Simulation summary

We ran hybrid DFT (HSE06) on a molybdenum-on-zinc substitution in B4 zinc oxide (charge +3, spin 1/2, about Cs symmetry, nucleus: Zn with 4 O at 1.95 to 2.09 Å, 3.46 Å from the atom with the most spin, mean of 2 alike) (remark: the isotropic part lacks core polarization) and found that its ⁶⁷Zn Fermi contact parameter a is 8.00 MHz and its axial component (A∥ − A_iso)/2 of the ⁶⁷Zn hyperfine tensor is 0.60 MHz.